| compound | space group | case | method | remark | mean electron effective mass [m_e] |
|---|---|---|---|---|---|
| Zn4HgSeTe4 | P1 | (001) plane strained biaxially by +2.4% | MGGAC | - | 0.14 |
| Ga2BPAs2 | Imm2 | (001) plane strained biaxially by +2% | TASK | - | 0.29 |
| Ba2Sc2O5 | C2/m | - | GGA-PBEsol | - | 0.93 |
| RbY2TlSe4 | P-6m2 | - | HSE | - | 0.68 |
| MgCd3Se3Te | Amm2 | fixed MgZn3Se3Te cell | GGA-PBEsol | doubtful: a control may not isolate what it is meant to, or may not be quite as described | 0.11 |
| La2SiO5 | C2/c | - | r2SCAN+SOC | - | 0.79 |
| PbSb2O6 | P-31m | -4.5% biaxial strain in the (0001) plane, other dimensions held | GGA-PBEsol | - | 0.38 |
| pyrite-type SiN2 | - | -2.4% [001] uniaxial strain | GGA-PBEsol | - | 0.66 |
| CsIBr6 | P-1 | - | r²SCAN | doubtful | 0.90 |
| ZnSnAsP | I212121 | - | r²SCAN | - | 0.06 |
| ZrSnPtS6 | P3m1 | +1% biaxial strain in the (0001) plane, other dimensions held | MVS | - | 0.70 |
| ordered In0.75Ga0.25Te | - | ultrathin sheet, +1.5% uniaxial strain along the shortest lattice vector | GGA-PBEsol | - | 0.18 |
| Rb4BeAsP | R3m | - | HSE | - | 0.29 |
| Pb2MgZnSe4 | Pm | - | HSE | - | 0.53 |
| C3H12InN | R3m | - | rVV10 | - | 1.75 |
| Ga4AlB3As8 | Pmm2 | - | r²SCAN | - | 0.24 |
| thiourea (CH4N2S) phase VI | Pnma | at 1 GPa | r2SCAN+D3(BJ) | - | 1.82 |
| Ag3ClI2 | Imm2 | - | TASK | - | 0.29 |
| GaAlBSb3 | Cm | - | r²SCAN | doubtful: the gap is so narrow that the bands may be inverted | 0.21 |
| Zn2Cd4Se3Te3 | Cm | - | optB88-vdW | - | 0.06 |
| C4H9PO4S | Pc | - | r2SCAN+D3(BJ) | - | 3.07 |
| PbSnS2 | Amm2 | on the lattice of PbSnSe2 | v2-sregTM | - | 0.20 |
| C16H12N8Se2 | P-1 | at a pressure of 3 GPa | SOGGA | doubtful | 4.73 |
| ScAl4N5 | Immm | - | LDA | - | 0.50 |
| C7H8S | P21 | - | N12 | - | 1.61 |
| RbYIn2I6 | R3 | - | r2SCAN-L | doubtful | 1.94 |
| PbCd3S4 | Pm | - | HSE | - | 0.29 |
| BeHg3S4 | P-43m | at a pressure of 1 GPa | GGA-PBEsol | - | 0.09 |
| Mg2V2O7 | P-1 | - | HISS | doubtful | 4.66 |
| BiCrCl6 | C2 | - | rVV10 | - | 1.93 |
| CdBH5 | C2/c | (001) plane strained biaxially by -0.5% | SOGGA | - | 0.57 |
| WSe2 | P-6m2 | - | r2SCAN+D3(BJ) | - | 0.52 |